DFT results

Crystal, Case, Theory, Remark, Lattice thermal conductivity at 200 K [W/(m K)], Lattice thermal conductivity at 400 K [W/(m K)], Lattice thermal conductivity at 600 K [W/(m K)]
4H-SiC, "F(C), 4H polytype, hexagonal (h) C site, charge +3, no free-carrier scattering, 1e20 defects/cm³, averaged over directions", r²SCAN + T-matrix and Boltzmann transport, "this method missed its lab check on dopants that give free carriers; the defect's scattering is probably a little low; rough, as a distortion around the defect is nearly unstable", 282, 135, 93.3